- alpha-quartz SiO₂ (P3₂21), arsenic–hydrogen defect pair (As_{Si}–Hᵢ), net spin 0 μB at charge 0 and 1 μB at charge -1: HISS (remark: it has rearranged away from the named sites; one charge is never the lowest (negative U)) mass-weighted lattice relaxation ΔQ between the 0 and -1 charge states 8.98 amu^½ Å, max. atomic displacement, 0/-1 1.09 angstrom